Calculated properties

Calculations on (Si, Ti) co-doped monoclinic ZrO$_2$ (P21/c) with 3.12% Si and 3.12% Ti on the cation sites (stress-free, one quasi-random Zr30SiTiO64 cell) with r²SCAN+rVV10 (remark: not checked against measurements) yield a min(a$_{pc}$, b$_{pc}$, c$_{pc}$) of 5.147 Å, a length of the middle pseudocubic axis of 5.172 Å and a maximum pseudocubic lattice parameter of 5.335 Å.

Calculations on antipolar orthorhombic (Pbca) ZrO2 with Ti on 12.5% of the cation sites (clamped to the polar phase's (001) plane at -2% biaxial strain, in its own lowest orientation, one quasi-random Zr28Ti4O64 cell) with r²SCAN (remark: not checked against measurements) yield a min(a$_{pc}$, b$_{pc}$, c$_{pc}$) of 4.929 Å, a length of the middle pseudocubic axis of 5.189 Å and a maximum pseudocubic lattice parameter of 5.225 Å.

Calculations on tetragonal (P42/nmc) Hf0.5Zr0.5O2 with Ti on 12.5% of the cation sites (clamped to the polar phase's (001) plane at -2% biaxial strain, in its own lowest orientation, one quasi-random Hf14Zr14Ti4O64 cell) with r²SCAN+rVV10 (remark: not checked against measurements; the tetragonal cell is distorted, and is tetragonal only on average) yield a min(a$_{pc}$, b$_{pc}$, c$_{pc}$) of 4.896 Å, a length of the middle pseudocubic axis of 5.131 Å and a maximum pseudocubic lattice parameter of 5.275 Å.

With PBEsol, we obtain for polar orthorhombic ZrO$_2$ (space group 29) with cation-site Ga at 12.5% and compensating O vacancies on 3.12% of the O sublattice (clamped to the polar phase's (111) plane at 0% biaxial strain, in its own lowest orientation, one quasi-random Zr28Ga4O62 cell) (remark: not checked against measurements; the best-oriented polar phase is strongly distorted) a min(a$_{pc}$, b$_{pc}$, c$_{pc}$) of 5.026 Å, a length of the middle pseudocubic axis of 5.082 Å and a maximum pseudocubic lattice parameter of 5.251 Å.

Calculations on HfO$_2$ + 6.25 at.% Ca (cation basis), orthorhombic Pbca, antipolar, with 3.12% of O sites empty to balance the dopant charge (clamped to the polar phase's (111) plane at -2% biaxial strain, in its own lowest orientation, one quasi-random Hf30Ca2O62 cell) with r²SCAN (remark: not checked against measurements) yield a min(a$_{pc}$, b$_{pc}$, c$_{pc}$) of 4.989 Å, a length of the middle pseudocubic axis of 5.080 Å and a maximum pseudocubic lattice parameter of 5.217 Å.

With LDA, we obtain for antipolar Pbca-HfO$_2$ with 3.12% of the host cations replaced by yttrium and 3.12% by vanadium (stress-free, one quasi-random Hf30YVO64 cell) (remark: not checked against measurements) a min(a$_{pc}$, b$_{pc}$, c$_{pc}$) of 4.946 Å, a length of the middle pseudocubic axis of 5.001 Å and a maximum pseudocubic lattice parameter of 5.173 Å.

Calculations on t-HfO$_2$ (space group P42/nmc) with 3.12% of the anion sites occupied by S (stress-free, Hf32O62S2 cell) with PBEsol (remark: not checked against measurements; the tetragonal cell is distorted, and is tetragonal only on average) yield a min(a$_{pc}$, b$_{pc}$, c$_{pc}$) of 5.104 Å, a length of the middle pseudocubic axis of 5.112 Å and a maximum pseudocubic lattice parameter of 5.195 Å.

With r²SCAN+rVV10, we obtain for Zn+W co-substituted ZrO$_2$ with the tetragonal P42/nmc structure (cation-site fractions: 6.25% Zn, 6.25% W) (stress-free, one quasi-random Zr28Zn2W2O64 cell) (remark: not checked against measurements) a min(a$_{pc}$, b$_{pc}$, c$_{pc}$) of 5.070 Å, a length of the middle pseudocubic axis of 5.074 Å and a maximum pseudocubic lattice parameter of 5.238 Å.

Calculations on the nonpolar orthorhombic Pbcn polymorph of HfO$_2$ at an Ti cation fraction of 12.5% (clamped to the polar phase's (111) plane at +2% biaxial strain, in its own lowest orientation, one quasi-random Hf28Ti4O64 cell) with r²SCAN (remark: not checked against measurements) yield a min(a$_{pc}$, b$_{pc}$, c$_{pc}$) of 4.962 Å, a length of the middle pseudocubic axis of 5.150 Å and a maximum pseudocubic lattice parameter of 5.542 Å.

Calculations on Y+P co-substituted HfO$_2$ with the tetragonal P42/nmc structure (cation-site fractions: 6.25% Y, 6.25% P) (stress-free, one quasi-random Hf28Y2P2O64 cell) with r²SCAN (remark: not checked against measurements; the tetragonal cell is distorted, and is tetragonal only on average) yield a min(a$_{pc}$, b$_{pc}$, c$_{pc}$) of 5.073 Å, a length of the middle pseudocubic axis of 5.106 Å and a maximum pseudocubic lattice parameter of 5.191 Å.

With r²SCAN, we obtain for Al+W co-substituted HfO$_2$ with the tetragonal P42/nmc structure (cation-site fractions: 12.5% Al, 6.25% W) (stress-free, one quasi-random Hf26Al4W2O64 cell) (remark: not checked against measurements; the tetragonal cell is distorted, and is tetragonal only on average) a min(a$_{pc}$, b$_{pc}$, c$_{pc}$) of 5.016 Å, a length of the middle pseudocubic axis of 5.039 Å and a maximum pseudocubic lattice parameter of 5.223 Å.

Calculations on ZrO$_2$ in space group Pca2₁ (No. 29) (clamped to the polar phase's (101) plane at -3% biaxial strain, in its own lowest orientation) with LDA (remark: not checked against measurements) yield a min(a$_{pc}$, b$_{pc}$, c$_{pc}$) of 4.866 Å, a length of the middle pseudocubic axis of 5.020 Å and a maximum pseudocubic lattice parameter of 5.218 Å.

With LDA, we obtain for monoclinic (P21/c) Hf0.25Zr0.75O2 with Si on 6.25% of the cation sites (stress-free, one quasi-random Zr23Hf7Si2O64 cell) (remark: not checked against measurements) a min(a$_{pc}$, b$_{pc}$, c$_{pc}$) of 5.098 Å, a length of the middle pseudocubic axis of 5.106 Å and a maximum pseudocubic lattice parameter of 5.292 Å.

Calculations on Hf$_{0.5}$Zr$_{0.5}$O$_2$ with the antipolar Pbca structure (clamped to the polar phase's (101) plane at -1% biaxial strain, in its own lowest orientation, one quasi-random Hf16Zr16O64 cell) with r²SCAN+rVV10 (remark: not checked against measurements) yield a min(a$_{pc}$, b$_{pc}$, c$_{pc}$) of 4.989 Å, a length of the middle pseudocubic axis of 5.056 Å and a maximum pseudocubic lattice parameter of 5.233 Å.

With r²SCAN+rVV10, we obtain for antipolar orthorhombic (Pbca) ZrO2 with Tb on 6.25% of the cation sites and compensating vacancies on 1.56% of the O sites (stress-free, one quasi-random Zr30Tb2O63 cell) (remark: not checked against measurements) a min(a$_{pc}$, b$_{pc}$, c$_{pc}$) of 5.051 Å, a length of the middle pseudocubic axis of 5.115 Å and a maximum pseudocubic lattice parameter of 5.275 Å.

With LDA, we obtain for polar orthorhombic HfO$_2$ (space group 29) with cation-site Er at 6.25% and compensating O vacancies on 1.56% of the O sublattice (clamped to the polar phase's (111) plane at 0% biaxial strain, in its own lowest orientation, one quasi-random Hf30Er2O63 cell) (remark: not checked against measurements) a min(a$_{pc}$, b$_{pc}$, c$_{pc}$) of 4.992 Å, a length of the middle pseudocubic axis of 5.031 Å and a maximum pseudocubic lattice parameter of 5.188 Å.